DFT results

Formula & System & Functional & Spontaneous polarisation along c, taken as half the switched charge [μC/cm2] \\
\hline
wurtzite AlN with oxygen substituted on 6.25% of anion sites and a compensating cation-vacancy concentration of 2.08% of cation sites & (0001) film at 0% biaxial strain, Al47N45O3 cell, uniform polarization reversal through the layered hexagonal structure & r2SCAN meta-GGA & 130.5 \\
B and Gd co-doped wurtzite AlN (8.33% and 8.33% of cation sites, respectively) & zero stress, one Al40B4Gd4N48 SQS supercell, coherent switching path through the planar layered-hexagonal structure & DFT (PBEsol) & 130.0 \\
wurtzite BeO containing 8.33 at.% magnesium relative to total cations & zero stress, one Be44Mg4O48 SQS supercell, coherent switching path through the planar layered-hexagonal structure & DFT-LDA & 119.5 \\
wurtzite AlN containing 33.3 at.% yttrium relative to total cations & biaxially strained (-3%) (0001) film, single Al32Y16N48 SQS, coherent polarization reversal through the layered hexagonal phase & r2SCAN meta-GGA & 122.9 \\
wurtzite BeO containing 41.7 at.% magnesium relative to total cations & zero stress, one Be28Mg20O48 SQS supercell, coherent switching path through the planar layered-hexagonal structure & DFT (PBEsol) & 93.3 \\
Ga and Gd co-doped wurtzite AlN (8.33% and 8.33% of cation sites, respectively) & zero stress, one Al40Ga4Gd4N48 SQS supercell, coherent switching path through the planar layered-hexagonal structure & DFT (PBEsol) & 127.4 \\